Task: estimate the binary-encounter-Bethe (BEB) theory on G0W0 levels//ωB97X-D3(BJ) result for gaseous SeCl (name: selenium monochloride) (remark: not checked against measurements).
Answer: total cross section for ionization by electron impact at 10 eV 0.112 Å², total cross section for ionization by electron impact at 12 eV 0.631 Å², total cross section for ionization by electron impact at 15 eV 1.75 Å², total cross section for ionization by electron impact at 20 eV 3.71 Å², total cross section for ionization by electron impact at 30 eV 6.11 Å² and total cross section for ionization by electron impact at 50 eV 7.71 Å²

Q: What does binary-encounter-Bethe (BEB) theory on G0W0 levels//ωB97X-D3(BJ) give for gaseous AsH2(NMe2) (name: (dimethylamino)arsine) (remark: not checked against measurements)?
A: The total cross section for ionization by electron impact at 10 eV is 0.197 Å², the total cross section for ionization by electron impact at 12 eV is 0.874 Å², the total cross section for ionization by electron impact at 15 eV is 2.35 Å², the total cross section for ionization by electron impact at 20 eV is 5.40 Å², the total cross section for ionization by electron impact at 30 eV is 9.70 Å² and the total cross section for ionization by electron impact at 50 eV is 12.9 Å².

Q: What does binary-encounter-Bethe (BEB) theory on G0W0 levels//ωB97X-D3(BJ) give for gaseous HfCl(NH2)3 (name: triamidochlorohafnium) (remark: not checked against measurements)?
A: The total cross section for ionization by electron impact at 10 eV is 0.0517 Å², the total cross section for ionization by electron impact at 12 eV is 0.927 Å², the total cross section for ionization by electron impact at 15 eV is 3.22 Å², the total cross section for ionization by electron impact at 20 eV is 7.07 Å², the total cross section for ionization by electron impact at 30 eV is 12.1 Å² and the total cross section for ionization by electron impact at 50 eV is 16.1 Å².

Q: What does binary-encounter-Bethe (BEB) theory on G0W0 levels//ωB97X-D3(BJ) give for gaseous BiBr2 (name: bismuth dibromide) (remark: not checked against measurements)?
A: The total cross section for ionization by electron impact at 10 eV is 0.305 Å², the total cross section for ionization by electron impact at 12 eV is 1.46 Å², the total cross section for ionization by electron impact at 15 eV is 4.28 Å², the total cross section for ionization by electron impact at 20 eV is 7.83 Å², the total cross section for ionization by electron impact at 30 eV is 11.8 Å² and the total cross section for ionization by electron impact at 50 eV is 14.0 Å².

Task: estimate the binary-encounter-Bethe (BEB) theory on Hartree-Fock orbitals with an ωB97M-V threshold result for gaseous Ni(C2Me2)(CO)3 (name: (2-butyne)tricarbonylnickel) (remark: not checked against measurements; its ionization threshold is unsure).
Answer: total cross section for ionization by electron impact at 10 eV 0.326 Å²

Q: What does binary-encounter-Bethe (BEB) theory on G0W0 levels//ωB97X-D3(BJ) give for gaseous LaCl2(NiPr2) (name: dichloro(diisopropylamido)lanthanum) (remark: not checked against measurements)?
A: The total cross section for ionization by electron impact at 10 eV is 0.351 Å², the total cross section for ionization by electron impact at 12 eV is 1.75 Å², the total cross section for ionization by electron impact at 15 eV is 5.67 Å², the total cross section for ionization by electron impact at 20 eV is 13.0 Å², the total cross section for ionization by electron impact at 30 eV is 23.1 Å² and the total cross section for ionization by electron impact at 50 eV is 31.2 Å².

Task: estimate the binary-encounter-Bethe (BEB) theory on G0W0 levels//ωB97X-D3(BJ) result for gaseous Ru(vtms)(CO)4 (name: tetracarbonyl(vinyltrimethylsilane)ruthenium) (remark: not checked against measurements).
Answer: total cross section for ionization by electron impact at 10 eV 0.582 Å², total cross section for ionization by electron impact at 12 eV 2.12 Å², total cross section for ionization by electron impact at 15 eV 5.22 Å², total cross section for ionization by electron impact at 20 eV 12.8 Å², total cross section for ionization by electron impact at 30 eV 24.4 Å² and total cross section for ionization by electron impact at 50 eV 33.9 Å²

Task: estimate the binary-encounter-Bethe (BEB) theory on G0W0 levels//ωB97X-D3(BJ) result for gaseous BHF (name: fluorohydridoboron) (remark: not checked against measurements).
Answer: total cross section for ionization by electron impact at 10 eV 0.0541 Å², total cross section for ionization by electron impact at 12 eV 0.213 Å², total cross section for ionization by electron impact at 15 eV 0.422 Å², total cross section for ionization by electron impact at 20 eV 0.958 Å², total cross section for ionization by electron impact at 30 eV 2.03 Å² and total cross section for ionization by electron impact at 50 eV 3.01 Å²

Q: What does binary-encounter-Bethe (BEB) theory on G0W0 levels//ωB97X-D3(BJ) give for gaseous NBr3 (name: nitrogen tribromide) (remark: not checked against measurements)?
A: The total cross section for ionization by electron impact at 10 eV is 0.0215 Å², the total cross section for ionization by electron impact at 12 eV is 0.768 Å², the total cross section for ionization by electron impact at 15 eV is 3.06 Å², the total cross section for ionization by electron impact at 20 eV is 6.64 Å², the total cross section for ionization by electron impact at 30 eV is 11.0 Å² and the total cross section for ionization by electron impact at 50 eV is 14.2 Å².

Q: What does binary-encounter-Bethe (BEB) theory on G0W0 levels//ωB97X-D3(BJ) give for gaseous Mo(iPr)Cl5 (name: pentachloro(isopropyl)molybdenum) (remark: not checked against measurements)?
A: The total cross section for ionization by electron impact at 10 eV is 0.0481 Å², the total cross section for ionization by electron impact at 12 eV is 1.22 Å², the total cross section for ionization by electron impact at 15 eV is 5.23 Å², the total cross section for ionization by electron impact at 20 eV is 12.9 Å², the total cross section for ionization by electron impact at 30 eV is 23.0 Å² and the total cross section for ionization by electron impact at 50 eV is 30.7 Å².

Q: What does binary-encounter-Bethe (BEB) theory on G0W0 levels//ωB97X-D3(BJ) give for gaseous VCl2 (name: vanadium dichloride) (remark: not checked against measurements)?
A: The total cross section for ionization by electron impact at 10 eV is 0.0111 Å², the total cross section for ionization by electron impact at 12 eV is 0.180 Å², the total cross section for ionization by electron impact at 15 eV is 1.84 Å², the total cross section for ionization by electron impact at 20 eV is 4.47 Å², the total cross section for ionization by electron impact at 30 eV is 7.72 Å² and the total cross section for ionization by electron impact at 50 eV is 10.2 Å².

Task: estimate the binary-encounter-Bethe (BEB) theory on G0W0 levels//ωB97X-D3(BJ) result for gaseous PI (name: phosphorus monoiodide) (remark: not checked against measurements).
Answer: total cross section for ionization by electron impact at 10 eV 0.259 Å², total cross section for ionization by electron impact at 12 eV 1.12 Å², total cross section for ionization by electron impact at 15 eV 3.06 Å², total cross section for ionization by electron impact at 20 eV 5.49 Å², total cross section for ionization by electron impact at 30 eV 8.22 Å² and total cross section for ionization by electron impact at 50 eV 9.57 Å²

Task: estimate the binary-encounter-Bethe (BEB) theory on G0W0 levels//ωB97X-D3(BJ) result for gaseous Se(CF3)Cl (name: chloro(trifluoromethyl)selenium) (remark: not checked against measurements).
Answer: total cross section for ionization by electron impact at 10 eV 0.0146 Å², total cross section for ionization by electron impact at 12 eV 0.352 Å², total cross section for ionization by electron impact at 15 eV 1.29 Å², total cross section for ionization by electron impact at 20 eV 3.45 Å², total cross section for ionization by electron impact at 30 eV 7.10 Å² and total cross section for ionization by electron impact at 50 eV 10.6 Å²

Task: estimate the binary-encounter-Bethe (BEB) theory on G0W0 levels//ωB97X-D3(BJ) result for gaseous W(O)Me2 (name: dimethyloxotungsten) (remark: not checked against measurements; a ground state's spin is unsure).
Answer: total cross section for ionization by electron impact at 10 eV 0.234 Å², total cross section for ionization by electron impact at 12 eV 0.848 Å², total cross section for ionization by electron impact at 15 eV 2.43 Å², total cross section for ionization by electron impact at 20 eV 5.67 Å², total cross section for ionization by electron impact at 30 eV 9.89 Å² and total cross section for ionization by electron impact at 50 eV 13.1 Å²

Task: estimate the binary-encounter-Bethe (BEB) theory on G0W0 levels//ωB97X-D3(BJ) result for gaseous SeHCl (name: chlorohydridoselenium) (remark: not checked against measurements).
Answer: total cross section for ionization by electron impact at 10 eV 0.0950 Å², total cross section for ionization by electron impact at 12 eV 0.519 Å², total cross section for ionization by electron impact at 15 eV 1.66 Å², total cross section for ionization by electron impact at 20 eV 3.77 Å², total cross section for ionization by electron impact at 30 eV 6.36 Å² and total cross section for ionization by electron impact at 50 eV 8.12 Å²

Task: estimate the binary-encounter-Bethe (BEB) theory on G0W0 levels//ωB97X-D3(BJ) result for gaseous CuCl(SMe2) (name: chloro(dimethyl sulfide)copper) (remark: not checked against measurements).
Answer: total cross section for ionization by electron impact at 10 eV 0.207 Å², total cross section for ionization by electron impact at 12 eV 1.01 Å², total cross section for ionization by electron impact at 15 eV 2.51 Å², total cross section for ionization by electron impact at 20 eV 5.53 Å², total cross section for ionization by electron impact at 30 eV 10.3 Å² and total cross section for ionization by electron impact at 50 eV 14.8 Å²

Q: What does binary-encounter-Bethe (BEB) theory on G0W0 levels//ωB97X-D3(BJ) give for gaseous SiI(OMe)3 (name: iodotrimethoxysilane) (remark: not checked against measurements)?
A: The total cross section for ionization by electron impact at 10 eV is 0.0670 Å², the total cross section for ionization by electron impact at 12 eV is 1.03 Å², the total cross section for ionization by electron impact at 15 eV is 3.45 Å², the total cross section for ionization by electron impact at 20 eV is 8.09 Å², the total cross section for ionization by electron impact at 30 eV is 15.0 Å² and the total cross section for ionization by electron impact at 50 eV is 20.6 Å².

Task: estimate the binary-encounter-Bethe (BEB) theory on G0W0 levels//ωB97X-D3(BJ) result for gaseous LaH(NHMe)2 (name: hydridobis(methylamido)lanthanum) (remark: not checked against measurements).
Answer: total cross section for ionization by electron impact at 10 eV 1.21 Å², total cross section for ionization by electron impact at 12 eV 2.82 Å², total cross section for ionization by electron impact at 15 eV 5.22 Å², total cross section for ionization by electron impact at 20 eV 9.28 Å², total cross section for ionization by electron impact at 30 eV 14.5 Å² and total cross section for ionization by electron impact at 50 eV 18.6 Å²

Q: What does binary-encounter-Bethe (BEB) theory on G0W0 levels//ωB97X-D3(BJ) give for gaseous BF2(OH2) (name: aquadifluoroboron) (remark: not checked against measurements)?
A: The total cross section for ionization by electron impact at 10 eV is 0.162 Å², the total cross section for ionization by electron impact at 12 eV is 0.332 Å², the total cross section for ionization by electron impact at 15 eV is 0.548 Å², the total cross section for ionization by electron impact at 20 eV is 1.48 Å², the total cross section for ionization by electron impact at 30 eV is 3.48 Å² and the total cross section for ionization by electron impact at 50 eV is 5.56 Å².

Task: estimate the binary-encounter-Bethe (BEB) theory on Hartree-Fock orbitals with an ωB97M-V threshold result for gaseous S(OiPr)2 (name: diisopropoxosulfur) (remark: not checked against measurements).
Answer: total cross section for ionization by electron impact at 10 eV 0.345 Å², total cross section for ionization by electron impact at 12 eV 0.750 Å², total cross section for ionization by electron impact at 15 eV 2.10 Å², total cross section for ionization by electron impact at 20 eV 6.45 Å², total cross section for ionization by electron impact at 30 eV 13.5 Å² and total cross section for ionization by electron impact at 50 eV 19.8 Å²

Q: What does binary-encounter-Bethe (BEB) theory on G0W0 levels//ωB97X-D3(BJ) give for gaseous FeH(CO)4 (name: tetracarbonylhydridoiron) (remark: not checked against measurements)?
A: The total cross section for ionization by electron impact at 10 eV is 0.219 Å², the total cross section for ionization by electron impact at 12 eV is 0.710 Å², the total cross section for ionization by electron impact at 15 eV is 1.49 Å², the total cross section for ionization by electron impact at 20 eV is 4.02 Å², the total cross section for ionization by electron impact at 30 eV is 8.93 Å² and the total cross section for ionization by electron impact at 50 eV is 13.7 Å².

Q: What does binary-encounter-Bethe (BEB) theory on Hartree-Fock orbitals with an ωB97M-V threshold give for gaseous BH(iPr)2 (name: diisopropylborane) (remark: not checked against measurements)?
A: The total cross section for ionization by electron impact at 10 eV is 0.00742 Å², the total cross section for ionization by electron impact at 12 eV is 0.312 Å², the total cross section for ionization by electron impact at 15 eV is 1.69 Å², the total cross section for ionization by electron impact at 20 eV is 5.83 Å², the total cross section for ionization by electron impact at 30 eV is 12.1 Å² and the total cross section for ionization by electron impact at 50 eV is 17.3 Å².

Task: estimate the binary-encounter-Bethe (BEB) theory on G0W0 levels//ωB97X-D3(BJ) result for gaseous CH3I (name: iodomethane) (remark: not checked against measurements).
Answer: total cross section for ionization by electron impact at 10 eV 0.122 Å², total cross section for ionization by electron impact at 12 eV 0.984 Å², total cross section for ionization by electron impact at 15 eV 2.34 Å², total cross section for ionization by electron impact at 20 eV 4.48 Å², total cross section for ionization by electron impact at 30 eV 7.13 Å² and total cross section for ionization by electron impact at 50 eV 8.75 Å²

Task: estimate the binary-encounter-Bethe (BEB) theory on Hartree-Fock orbitals with an ωB97M-V threshold result for gaseous TePhCl (name: chloro(phenyl)tellurium) (remark: not checked against measurements).
Answer: total cross section for ionization by electron impact at 10 eV 0.688 Å², total cross section for ionization by electron impact at 12 eV 2.01 Å², total cross section for ionization by electron impact at 15 eV 4.50 Å², total cross section for ionization by electron impact at 20 eV 8.93 Å², total cross section for ionization by electron impact at 30 eV 15.0 Å² and total cross section for ionization by electron impact at 50 eV 19.7 Å²